DFT results

ordered SrTe0.4S0.6 (space group No. 166) | HSE06 with spin-orbit coupling | Eg (HSE06+SOC) 1.75 eV | VBM spin splitting (HSE06) 0.000 meV | coefficient of the k-linear term in the valence-band-edge spin splitting calculated with HSE06 0.00 eV Å | HSE06 Rashba fraction of the VBM spin texture 0.00 % | spin splitting at the bottom of the conduction band with the HSE06 hybrid functional 0.000 meV | CBM k-linear spin-splitting strength (HSE06+SOC) 0.00 eV Å
Na2WO4 (space group Fd-3m) | HSE06 with spin-orbit coupling | Eg (HSE06+SOC) 6.75 eV | VBM spin splitting (HSE06) 0.000 meV | HSE06 Rashba coefficient αR at the VBM 0.00 eV Å | spin splitting at the bottom of the conduction band with the HSE06 hybrid functional 0.000 meV | HSE06 conduction-band-edge Rashba constant 0.00 eV Å | HSE06 VBM valley splitting 0.000 meV
ordered MgBe3Te3.5Se0.5 (space group No. 115) | HSE06 with spin-orbit coupling | Eg (HSE06+SOC) 2.25 eV | VBM spin splitting (HSE06) 0.000 meV | coefficient of the k-linear term in the valence-band-edge spin splitting calculated with HSE06 0.01 eV Å | HSE06 Rashba fraction of the VBM spin texture 0.00 % | spin splitting at the bottom of the conduction band with the HSE06 hybrid functional 0.000 meV | CBM k-linear spin-splitting strength (HSE06+SOC) 0.00 eV Å
chalcopyrite GaAlAs2 (space group I-42d) | HSE06 with spin-orbit coupling | Eg (HSE06+SOC) 1.91 eV | ΔSO (HSE06+SOC) 0.344 eV | VBM spin splitting (HSE06) 0.000 meV | coefficient of the k-linear term in the valence-band-edge spin splitting calculated with HSE06 0.00 eV Å | HSE06 Rashba fraction of the VBM spin texture 0.00 % | spin splitting at the bottom of the conduction band with the HSE06 hybrid functional 0.000 meV
Ga24NbB7N32 (space group No. 1) | HSE06 with spin-orbit coupling | Eg (HSE06+SOC) 1.65 eV | VBM spin splitting (HSE06) 3 meV | coefficient of the k-linear term in the valence-band-edge spin splitting calculated with HSE06 0.02 eV Å | HSE06 Rashba fraction of the VBM spin texture 0.00 % | spin splitting at the bottom of the conduction band with the HSE06 hybrid functional 0.000 meV | CBM k-linear spin-splitting strength (HSE06+SOC) 0.04 eV Å